Computed values

orthorhombic In₃TaO₇ [C222₁, no. 20], spin polarization neglected | r2SCAN | volume 12.5 Å³/atom
rhombohedral Bi₁₆AuSc₁₅S₄₈ [R3, no. 146] | r2SCAN | volume 24.0 Å³/atom
triclinic Ca₈Mo₁₅O₃₂Se [P1, no. 1] | r²SCAN+U | net moment 0.04 μB/atom
monoclinic GdSb₂O₄I [P2₁/c, no. 14] | r2SCAN (remark: the magnetic order is undecided) | largest atomic moment 6.86 μB | magnetisation 0.00 T | lead of parallel spins over the best other order -1 meV per magnetic atom
monoclinic AgZnGaSe₃ [Cm, no. 8] | r2SCAN | net moment 0.00 μB/atom
tetragonal Ag₃GeTe₄(001) surface [I-42m, no. 121] | r²SCAN+rVV10 | surface energy 0.42 J/m2
monoclinic Sc₅SiTe₅ [C2/m, no. 12] | r2SCAN | energy of formation -1.30 eV/atom
orthorhombic Rb₃BiBr₆ [Pnma, no. 62] | r²SCAN+rVV10 | net moment 0.00 μB/atom